DFT results

compound & system & method & remark & result \\
\hline
water-induced Hf–O bond scission in aqueous Hf(OH)$_3$-OHf(OH)$_3$ (a molecular model of HfO$_2$) & 3 further explicit waters, in pure water, hydrolysis & ωB97M-V/C-PCM//B3LYP-D4 & this method missed its lab check; the change with temperature is unreliable; the metal has fewer neighbors than in many solids, so may react far more easily than its film; the metal may hold too few waters; ωB97M-V's barriers on metals are below measured ones; forms with a further bridge, which can be much lower, were left out & per-bond log10 TST rate (rate in s⁻¹) in water alone at T = 80 °C 2.7; per-bond log10 TST rate (rate in s⁻¹) in water alone at T = 160 °C 4.4 \\
scission of the Si-N bond of Si(NH$_2$)$_2$(OH)-N(SiH$_3$)$_2$ (a Si3N4 model cluster) by HF$_2$⁻ in aqueous solution & 3 further explicit waters, etchant at 1 mol/L, associative path & LC-ωPBE-D3(BJ)/SMD//B3LYP-D4 & this method missed its lab check; the change with temperature is unreliable; probably overstates the barrier, as another protonated group would leave first; ωB97M-V's Si-N barriers are far below those from measured etch rates & log10(k$_{Eyring}$/s⁻¹) per bond at 80 °C with 1 mol/L etchant 4.0 \\
water-induced Ge–Si bond scission in aqueous GeH$_2$(SiH$_3$)-SiH$_3$ (a molecular model of SiGe) & 3 further explicit waters, in pure water, direct path with no adduct & r²SCAN-D4/SMD//B3LYP-D4 & this method missed its lab check; the change with temperature is unreliable; ωB97M-V's barriers for Ge and SiGe are far above those from measured etch rates & per-bond log10 TST rate (rate in s⁻¹) in water alone at T = 80 °C -17.4; per-bond log10 TST rate (rate in s⁻¹) in water alone at T = 160 °C -13.0 \\
silicon oxidation by aqueous H$_2$O$_2$ in the cluster approximation (Si-Si bond of Si(OH)$_3$-SiH$_3$) & no further explicit waters, etchant at 1 mol/L, multistep oxidation & PBE0-D3(BJ)/SMD//B3LYP-D4 & this method missed its lab check; the change with temperature is unreliable & log10(k$_{Eyring}$/s⁻¹) per bond at 80 °C with 1 mol/L etchant -6.4 \\
the aqueous oxidation of the Si-Ge bond of Si(GeH3)(OH)2-GeH3 (a cluster model of SiGe) by ClO⁻ & 3 further explicit waters, etchant at 1 mol/L, multistep oxidation & LC-ωPBE-D3(BJ)/SMD//B3LYP-D4 & this method missed its lab check; the change with temperature is unreliable; ωB97M-V's barriers for Ge and SiGe are far above those from measured etch rates & log10(k$_{Eyring}$/s⁻¹) per bond at 80 °C with 1 mol/L etchant 2.4 \\
the aqueous cleavage of the Ge-O bond of GeF3-OSiH3 (a cluster model of SiGe's oxide) by HCl & 3 further explicit waters, etchant at 1 mol/L, its parts already together, associative path & LC-ωPBE-D3(BJ)/SMD//B3LYP-D4 & this method missed its lab check; the change with temperature is unreliable & log10 of the per-bond transition state theory rate in s⁻¹ at 80 °C with 1 M preformed etchant complex 6.1 \\
aqueous oxidation of the Si-Si bond of SiH(OSiH3)(SiH3)-SiH3 (a cluster model of silicon's native oxide) by peracetic acid & 3 further explicit waters, etchant at 1 mol/L, multistep oxidation & PBE0-D3(BJ)/SMD//B3LYP-D4 & this method missed its lab check; the change with temperature is unreliable & log10(k$_{Eyring}$/s⁻¹) per bond at 80 °C with 1 mol/L etchant -0.3 \\
breaking of the Si–N bond by two molecules of aqueous HF in a Si(NH$_2$)$_2$F-NHSiH$_3$ cluster representing silicon nitride & 3 further explicit waters, etchant at 1 mol/L, its parts already together, associative path & r²SCAN-D4/SMD//B3LYP-D4 & this method missed its lab check; the change with temperature is unreliable; probably overstates the barrier, as another protonated group would leave first; ωB97M-V's Si-N barriers are far below those from measured etch rates & log10 of the per-bond transition state theory rate in s⁻¹ at 80 °C with 1 M preformed etchant complex 5.0 \\
hydrolysis of the Si–Cl bond of SiCl(OH)$_2$-Cl in water & 3 further explicit waters, in pure water, associative path & LC-ωPBE-D3(BJ)/SMD//B3LYP-D4 & this method missed its lab check; the change with temperature is unreliable & per-bond log10 TST rate (rate in s⁻¹) in water alone at T = 80 °C 5.6; per-bond log10 TST rate (rate in s⁻¹) in water alone at T = 160 °C 5.5 \\
Si–O scission (cluster: Si(OSiH$_3$)$_2$(CH$_3$)-OSiH$_3$, model for: low-k OSG, etchant: H$_2$SO$_4$, solvent: water) & 3 further explicit waters, etchant at 1 mol/L, its parts already together, associative path & PBE0-D3(BJ)/SMD//B3LYP-D4 & this method missed its lab check; the change with temperature is unreliable & log10 of the per-bond transition state theory rate in s⁻¹ at 80 °C with 1 M preformed etchant complex -1.9; log10 of the per-bond transition state theory rate in s⁻¹ at 160 °C with 1 M preformed etchant complex -1.0 \\
the aqueous cleavage of the Nb-N bond of NbO(OH)2-NHNbO(OH)2 (a cluster model of the oxidised surface of a nitride of Nb) by HCl & 3 further explicit waters, etchant at 1 mol/L, its parts already together, a path on which the metal first binds the new group & LC-ωPBE-D3(BJ)/SMD//B3LYP-D4 & this method missed its lab check; the change with temperature is unreliable; rough, as its top isn't a saddle; the metal has fewer neighbors than in many solids, so may react far more easily than its film; the metal may hold too few waters; ωB97M-V's barriers on metals are below measured ones; forms with a further bridge, which can be much lower, were left out & log10 of the per-bond transition state theory rate in s⁻¹ at 80 °C with 1 M preformed etchant complex 7.9 \\
aqueous-phase Ge–Ge cleavage reaction of Ge(OH)$_3$-GeH$_3$ (a cluster model for Ge) with F⁻ & 3 further explicit waters, etchant at 1 mol/L, associative path & PBE0-D3(BJ)/SMD//B3LYP-D4 & this method missed its lab check; the change with temperature is unreliable; ωB97M-V's barriers for Ge and SiGe are far above those from measured etch rates & log10(k$_{Eyring}$/s⁻¹) per bond at 80 °C with 1 mol/L etchant -7.3 \\
Si-N cleavage reaction in the SiN_x wet etch by aqueous HF (model cluster Si(NHSiH$_3$)(NH$_2$)$_2$-NH$_2$) & 3 further explicit waters, etchant at 1 mol/L, associative path & PBE0-D3(BJ)/SMD//B3LYP-D4 & this method missed its lab check; the change with temperature is unreliable; ωB97M-V's Si-N barriers are far below those from measured etch rates & log10(k$_{Eyring}$/s⁻¹) per bond at 80 °C with 1 mol/L etchant 9.4 \\
aqueous cleavage of the Si-H bond of Si(SiH3)(NH2)(OH)-H (a cluster model of silicon with nitrogen) by water & 3 further explicit waters, in pure water, associative path & DLPNO-CCSD(T)/CBS//B3LYP-D4 plus ωB97M-V/SMD solvation & this method missed its lab check; the change with temperature is unreliable; probably overstates the barrier, as another protonated group would leave first & per-bond log10 TST rate (rate in s⁻¹) in water alone at T = 80 °C -2.1; per-bond log10 TST rate (rate in s⁻¹) in water alone at T = 160 °C -0.9 \\
Sn(OH)$_3$-NHSn(OH)$_3$ + H$_2$O$_2$ reaction (aq, Sn–N cleavage, O–O retained, cluster model of oxidized Sn nitride surface) & 3 further explicit waters, etchant at 1 mol/L, a path on which the metal first binds the new group & LC-ωPBE-D3(BJ)/SMD//B3LYP-D4 & this method missed its lab check; the change with temperature is unreliable; a lower path may exist; the metal has fewer neighbors than in many solids, so may react far more easily than its film; the metal may hold too few waters; ωB97M-V's barriers on metals are below measured ones; forms with a further bridge, which can be much lower, were left out & log10(k$_{Eyring}$/s⁻¹) per bond at 80 °C with 1 mol/L etchant -3.2 \\
Si–C cleavage reaction SiF$_3$–CH$_3$ + 2 HF in water (cluster model of low-k OSG) & 3 further explicit waters, etchant at 1 mol/L, its parts already together, associative path & LC-ωPBE-D3(BJ)/SMD//B3LYP-D4 & this method missed its lab check; the change with temperature is unreliable & log10 of the per-bond transition state theory rate in s⁻¹ at 80 °C with 1 M preformed etchant complex -9.9 \\
Si–O bond-breaking reaction in the etching of SiO$_2$ by aqueous OH⁻ with N(CH$_3$)$_4$⁺, modeled by the Si(OH)$_3$-OSi(OH)$_3$ cluster & 3 further explicit waters, etchant at 1 mol/L, its parts already together, associative path & r²SCAN-D4/SMD//B3LYP-D4 & this method missed its lab check; the change with temperature is unreliable & log10 of the per-bond transition state theory rate in s⁻¹ at 80 °C with 1 M preformed etchant complex 4.9 \\
breaking of the Si-O bond in a cluster model of SiO$_2$, Si(OSiH$_3$)F$_2$-OSiH$_3$, on reaction with NH$_2$O⁻ in the aqueous phase & 3 further explicit waters, etchant at 1 mol/L, associative path & PBE0-D3(BJ)/SMD//B3LYP-D4 & this method missed its lab check; the change with temperature is unreliable & log10(k$_{Eyring}$/s⁻¹) per bond at 80 °C with 1 mol/L etchant 2.8 \\
the aqueous oxidation of the Si-Si bond of SiH2(OH)-SiF3 (a cluster model of silicon) by H2O2 & 3 further explicit waters, etchant at 1 mol/L, multistep oxidation & ωB97M-V/C-PCM//B3LYP-D4 & this method missed its lab check; the change with temperature is unreliable & log10(k$_{Eyring}$/s⁻¹) per bond at 80 °C with 1 mol/L etchant 2.8 \\
Si–O bond-breaking reaction in the etching of SiO$_2$ by aqueous HF$_2$⁻ with NH$_4$⁺, modeled by the Si(OH)F$_2$-OSiH$_3$ cluster & 3 further explicit waters, etchant at 1 mol/L, its parts already together, associative path & r²SCAN-D4/SMD//B3LYP-D4 & this method missed its lab check; the change with temperature is unreliable & log10 of the per-bond transition state theory rate in s⁻¹ at 80 °C with 1 M preformed etchant complex 7.2 \\
aqueous cleavage of the Si-O bond of Si(OH)2(O⁻)-OSiH3 (a cluster model of SiO2 in an alkali) by water & 3 further explicit waters, in pure water, associative path & DLPNO-CCSD(T)/CBS//B3LYP-D4 plus ωB97M-V/SMD solvation & this method missed its lab check; the change with temperature is unreliable & per-bond log10 TST rate (rate in s⁻¹) in water alone at T = 80 °C 4.5; per-bond log10 TST rate (rate in s⁻¹) in water alone at T = 160 °C 5.0 \\
silicon oxidation by aqueous H$_2$SO$_5$ in the cluster approximation (Si-Si bond of SiH$_2$(SiH$_3$)-SiH$_3$) & 3 further explicit waters, etchant at 1 mol/L, its parts already together, one-step oxidation & ωB97M-V/C-PCM//B3LYP-D4 & this method missed its lab check; the change with temperature is unreliable & log10 of the per-bond transition state theory rate in s⁻¹ at 80 °C with 1 M preformed etchant complex -9.9; log10 of the per-bond transition state theory rate in s⁻¹ at 130 °C with 1 M preformed etchant complex -8.1 \\
NH$_4$⁺-assisted cleavage by F⁻ of the Ge–Si bond in a GeH$_2$(SiH$_3$)-SiH$_3$ cluster representing SiGe in water & 3 further explicit waters, etchant at 1 mol/L, its parts already together, direct path with no adduct & ωB97M-V/C-PCM//B3LYP-D4 & this method missed its lab check; the change with temperature is unreliable; ωB97M-V's barriers for Ge and SiGe are far above those from measured etch rates & log10 of the per-bond transition state theory rate in s⁻¹ at 80 °C with 1 M preformed etchant complex -13.9 \\
the aqueous cleavage of the Zr-O bond of Zr(OH)3-OZr(OH)3 (a cluster model of ZrO2) by acid hydrolysis with H3O⁺ & 3 further explicit waters, etchant at 1 mol/L, hydrolysis & r²SCAN-D4/SMD//B3LYP-D4 & this method missed its lab check; the change with temperature is unreliable; the metal has fewer neighbors than in many solids, so may react far more easily than its film; the metal may hold too few waters; ωB97M-V's barriers on metals are below measured ones; forms with a further bridge, which can be much lower, were left out & log10(k$_{Eyring}$/s⁻¹) per bond at 80 °C with 1 mol/L etchant 5.3; log10(k$_{Eyring}$/s⁻¹) per bond at 160 °C with 1 mol/L etchant 6.5 \\